Simulation summary

titania-II (space group Pbcn) (-2.4% biaxial strain in the (010) plane) was studied in Buckingham (force field), where its energy relative to the unstrained structure equals 13.67 meV/atom and its direction-averaged in-plane stress σ_ip (positive for tension) equals -9.226 GPa.
SnSiO4 (space group Cmmm) (+3% biaxial strain in the (001) plane) was studied in DFT (PBEsol), where its energy relative to the unstrained structure equals 20.39 meV/atom and its direction-averaged in-plane stress σ_ip (positive for tension) equals 10.63 GPa.
BiVS4 (space group P2/m) (-1.5% uniaxial strain along [010]) was studied in PBE+D3(BJ), where its energy relative to the unstrained structure equals 1.585 meV/atom and its uniaxial tensile stress (negative in compression) equals -1.562 GPa.
PtSn4 (space group Ccce) (-2.4% biaxial strain in the (001) plane) was studied in PET-MAD-S 1.6 (machine-learned potential), where its energy relative to the unstrained structure equals 10.14 meV/atom and its direction-averaged in-plane stress σ_ip (positive for tension) equals -2.978 GPa.
Within PET-OMat-S (machine-learned potential), alpha-germanium monotelluride (+1.5% biaxial strain in the (0001) plane) is found to have an energy relative to the unstrained structure of 2.572 meV/atom and a direction-averaged in-plane stress σ_ip (positive for tension) of 1.002 GPa.
elemental silicon (space group C2/m) (+0.8% biaxial strain in the (001) plane) was studied in DFT (PBEsol), where its energy relative to the unstrained structure equals 1.279 meV/atom and its direction-averaged in-plane stress σ_ip (positive for tension) equals 1.229 GPa.
In4GaAlSb6 (space group Cm) (+2% uniaxial strain along [100]) was studied in DFT (PBEsol), where its energy relative to the unstrained structure equals 1.834 meV/atom and its uniaxial tensile stress (negative in compression) equals 0.931 GPa.
aluminium arsenide (+1.5% uniaxial strain along [001]) was studied in DFT (r2SCAN), where its energy relative to the unstrained structure equals 1.316 meV/atom and its uniaxial tensile stress (negative in compression) equals 1.266 GPa.
Within DFT (PBEsol), YSc2N3 (space group P4/mmm) (+0.75% biaxial strain in the (100) plane) is found to have an energy relative to the unstrained structure of 1.604 meV/atom and a direction-averaged in-plane stress σ_ip (positive for tension) of 3.201 GPa.
Ca3MgF8 (space group Cmmm) (-1% biaxial strain in the (010) plane) was studied in DFT (PBEsol), where its energy relative to the unstrained structure equals 1.684 meV/atom and its direction-averaged in-plane stress σ_ip (positive for tension) equals -2.186 GPa.
Sn4C3Ge (space group P3m1) (+1.5% biaxial strain in the (11-20) plane) was studied in PET-MAD-S 1.6 (machine-learned potential), where its energy relative to the unstrained structure equals 5.007 meV/atom and its direction-averaged in-plane stress σ_ip (positive for tension) equals 2.830 GPa.
MgCdS2 (space group P3m1) (+4.5% uniaxial strain along [11-20], other dimensions held) was studied in BLYP, where its energy relative to the unstrained structure equals 11.72 meV/atom and its uniaxial tensile stress (negative in compression) equals 3.167 GPa.
Ca2CoAg (space group P4/mmm) (-2% biaxial strain in the (001) plane) was studied in MACE-MPA-0 (machine-learned potential), where its energy relative to the unstrained structure equals 3.703 meV/atom and its direction-averaged in-plane stress σ_ip (positive for tension) equals -1.331 GPa.
WSeTe (space group P-3m1) (-1% biaxial strain in the (0001) plane) was studied in r2SCAN+D3(BJ), where its energy relative to the unstrained structure equals 2.947 meV/atom and its direction-averaged in-plane stress σ_ip (positive for tension) equals -2.036 GPa.
Within DFT (PBE), ScInGaN3 (space group P3m1) (-0.8% biaxial strain in the (10-10) plane) is found to have an energy relative to the unstrained structure of 1.605 meV/atom and a direction-averaged in-plane stress σ_ip (positive for tension) of -2.820 GPa.
Within EAM (force field), NiWMo2 (space group Cmm2) (-0.8% uniaxial strain along [100]) (remark: doubtful: it relaxed to a cell whose proportions differ from the given one's by over 8%) is found to have an energy relative to the unstrained structure of 0.863 meV/atom and a uniaxial tensile stress (negative in compression) of -2.305 GPa.